crystal	case	theory	remark	largest Co-C bond length change upon adsorption [Å]
Co(CO)3(NO) adsorbed on the bare (0001) facet of Ru	undissociated, 0.99 molecules/nm²	r2SCAN+rVV10	partly dissociated, with a bond stretched by over 18%	0.086